Computed values

| formula | space group | functional | formation energy [eV per atom] |
|---|---|---|---|
| monoclinic CaMgNbN3 | No. 5 | TPSS | -1.08 |